Simulation summary

Compound	Space group	System	Theory	Remark	Result
clean c-TaN(100) with a distorted structure	-	N atom (bonded to H, C and N, and to Ta of the surface) of intact adsorbed benzotriazole, surface coverage 0.65 nm⁻²	r2SCAN+rVV10	the thin slab distorts; the surface is metastable, as it has a lower form	d(N–H) 1.02 Å; d(N–C) 1.43 Å; length of the N–N bond 1.51 Å; N–Ta bond length to the surface 2.48 Å; vertical distance above the highest heavy atom of the adsorbate-free surface 1.6 Å
pristine monoclinic HfO₂(001)	-	O atom (bonded to 2 H, and to 2 Hf of the surface; donating an H bond to O) of intact adsorbed H2O, surface coverage 0.95 nm⁻²	HSE06 ΔSCF on r2SCAN+rVV10 geometries	its lab check passed, but had no case like this; the surface is metastable, as it has a lower form; at best metastable, as a reacted form is lower	BE(O 1s) relative to E_vac of the surface prior to adsorption (single-line experimental calibration) 539.94 eV; XPS chemical shift of O 1s from the substrate component 3.90 eV
anatase (titania)	-	N at the O position, spin state with total moment 1 μB for defect charge +6 and 0 μB for defect charge +5, metastable form of the defect at charge +6	DFT-HSE06	it has rearranged away from the named sites; one charge is never the lowest (negative U); an unsure charge correction; such values missed their lab check	E_rel (q = +6, from the q = +5 geometry) 0.95 eV; Huang–Rhys factor for lattice relaxation after the charge-state change +5 → +6, evaluated in charge state +6 20; ħΩ (charge +6, +6/+5 configuration coordinate) 41 meV; ħΩ (charge +5, +6/+5 configuration coordinate) 48 meV
beta-Ga2O3	C2/m	In on Ga's site next to Mg on Ga's site, charge 0, spin 1/2, on the Ga site with 6 O at a mean 2.00 Å and the Ga site with 6 O at a mean 2.00 Å, about C1 symmetry, nucleus: O with 3 Ga at 1.84 to 1.96 Å, 3.05 Å from the atom with the most spin	DFT-HSE06	-	p-projected spin magnetization within the atom's PAW sphere 0.018 electrons
IrCl(CO)₃* → IrCl(CO)₂* + CO* on CH₃/Ir(111) (CH₃ precoverage = 5.8 nm⁻²)	-	slab area 1.03 × 10⁻¹⁴ cm² per cell	harmonic transition-state theory on optB88-vdW//rev-vdW-DF2	the same calculation in rev-vdW-DF2 missed its lab check on clean surfaces' barriers; the saddle has no imaginary mode on a rigid slab; the layer rearranges into a higher form than its reference, and a lower one may exist; may be too fast, as any rise to the separated fragments isn't counted	log₁₀ of the reaction probability per gas-surface collision at 300 °C, without blocking by the layer 0.0
cubic indium sesquioxide	-	C at the O position paired with H in an interstitial position, charge 0, spin 1/2, about C1 symmetry, nucleus: In with 5 O at 2.14 to 2.22 Å and 1 C at 2.40 Å, 2.4 Å from the atom with the most spin	DD-PBE0 on HSE06 geometries	this charge is never the stable one; the isotropic part lacks core polarization	A_iso(¹¹⁵In) -31.5 MHz; ¹¹⁵In anisotropic HF coupling A_aniso (A∥ = A_iso + 2A_aniso) 8.86 MHz
TaCl₅/Pt(111), clean surface	-	adsorbed as the whole molecule, 0.94 per square nanometre	r2SCAN+rVV10	this method missed its lab check	binding energy to the surface (negative if bound) -2.26 eV
CH2CH2OH adsorbed on Ru(0001) precovered with 1.3 cod per nm²	-	1.59 nm² cell, cod: 1,5-cyclooctadiene	rev-vdW-DF2	this method missed its lab check on clean surfaces	ΔE_f (vs. CH₄(g), H₂O(g), H₂(g)) 1.43 eV
reaction Cu(P(CH3)3)(acac)* → Cu(CH3C(O)CHC(CH2)O)(P(CH3)3)* + H* on Cu(111)	-	acac: acetylacetonate	harmonic transition-state theory on optB88-vdW//rev-vdW-DF2	the same calculation in rev-vdW-DF2 missed its lab check on barriers	log10 k_fwd (s⁻¹) at 200 °C 1.2; log10 k_fwd (s⁻¹) at 300 °C 3.1; log10 k_fwd (s⁻¹) at 400 °C 4.5; log₁₀(k_−1/s⁻¹), reverse step, per site with θ = 1 for each reacting adsorbate, T = 300 °C 6.8; log10 γ at 300 °C, γ = reaction probability per gas-surface collision 0.0
WSSe (S-W-Se upward) atop WSSe (Se-W-S upward) in the stacking halfway from AbA BcB to AbA CaC	-	compressive normal stress of 4 GPa across the layers, letters run bottom to top, capital letters denote anions	DFT (LDA)	not checked against measurements	ΔE (ΔH under pressure) vs. AbA BcB stacking 45.60 meV per unit cell; d_int (distance between the layers' facing atomic planes) 2.706 Å
a-In–Ga–Zn–O with cation ratio In:Ga:Zn = 3:1:2	-	Zn atom (bonded to 4 O; 3.99 Å from the defect) at interstitial H (charge -1; as a hydroxyl; nearest metals Zn at 2.4 Å, Zn at 2.5 Å, Ga at 2.9 Å, Ga at 3.2 Å and In at 3.3 Å)	DFT-r2SCAN	not checked against measurements; a learned potential made the glass; it may ionize in a larger cell; metals trap two of the electrons, and in HSE06 such forms are almost never as stable as charge +1; includes a lasting rearrangement of the glass; without the cell's charged background, about 0.2 eV higher per unit of positive charge; with the core hole its sign may differ	Zn 1s BE shift (initial state only) vs. mean Zn BE of the defect-free film 0.36 eV; initial-state zinc 1s core-electron binding energy minus that of the same atom without the defect -0.06 eV
gas-phase reaction TaCl₂F₃ + HCl → TaCl₃F₂ + HF	-	-	transition-state theory with Eckart tunneling on PW6B95-D3(BJ)//ωB97X-D3(BJ)	the same calculation in ωB97M-V missed its lab check on rates	log10 rate constant (cm3 molecule-1 s-1, 100 °C, high-P limit) -17.1; log10 rate constant (cm3 molecule-1 s-1, 200 °C, high-P limit) -16.3; log10 rate constant (cm3 molecule-1 s-1, 300 °C, high-P limit) -15.8; log10 rate constant (cm3 molecule-1 s-1, 400 °C, high-P limit) -15.4
(CH₃)₂NNH₂* dissociation to CH₃N(CH₂)NH₂* + H* on (CH₃)₃CN/Mo(110) with 2.9 (CH₃)₃CN species/nm²	-	slab area 1.75 × 10⁻¹⁴ cm² per cell	harmonic transition-state theory on RPBE//rev-vdW-DF2	any barrier to entering the layer is left out; may be too fast, as any rise to the separated fragments isn't counted	log₁₀ of the reaction probability per gas-surface collision at 300 °C, without blocking by the layer -22.7
initial complex formed between NiClI and HI in the gas phase before protolytic cleavage to NiI₂ and HCl	-	on the triplet surface	ωB97X-D3(BJ)	-	Ni–Cl separation for the bond that undergoes scission in the reaction 2.12 Å; Mayer bond order for the nickel–chlorine bond that undergoes cleavage in the reaction 1.01; H–I separation for the bond that undergoes scission in the reaction 1.61 Å; Mayer bond order for the hydrogen–iodine bond that undergoes cleavage in the reaction 0.96; d(Ni–I) for the bond formed by the reaction 2.62 Å; Mayer bond order of the Ni–I bond formed in the reaction 0.53
monoclinic zirconium oxide	-	Cl at the O position paired with Sc at the Zr position, q = +2, 3-coordinate O site, point group C1	PBEsol at r2SCAN's lattice	-	length of the defect's Cl-O bond 1.766 Å
zinc-blende ZnSe	-	Se-on-Zn antisite, spin magnetic moments of 0 and 1 μB in charge states 0 and -1, respectively	HISS	a lower electronic state was found; one vibration describes it poorly; such barriers missed their lab check, and real ones can be far lower	classical barrier for electron capture at charge state 0 (configuration-coordinate diagram) 0.02 eV; Marcus barrier for conduction-band electron capture by the 0 charge state 0.02 eV; Marcus activation energy for hole capture by the defect in charge state -1 0.19 eV